* amorphous GaZnO_x (Ga/Zn = 1/1), Ga atom (bonded to 4 O; 3.02 Å from the defect) at interstitial H (charge +1; as a hydroxyl; nearest metals Zn at 2.4 Å, Zn at 2.4 Å, Zn at 2.4 Å, Zn at 2.7 Å and Ga at 2.7 Å): r2SCAN (remark: such values missed their lab check; a learned potential made the glass) quadrupole coupling C_Q of ⁷¹Ga -15.9 MHz, field-gradient asymmetry η 0.77
* amorphous GaZnO_x (Ga/Zn = 1/2), Ga atom (bonded to 4 O; 3.44 Å from the defect) at an O vacancy (charge 0; the missing O was bonded to 2 Ga and 1 Zn; nearest metals Zn at 1.5 Å, Ga at 1.9 Å, Ga at 2.4 Å, Zn at 3.2 Å and Zn at 3.4 Å): r2SCAN (remark: such values missed their lab check; a learned potential made the glass; the sign means little, as η is near 1) quadrupole coupling C_Q of ⁷¹Ga 7.9 MHz, field-gradient asymmetry η 0.99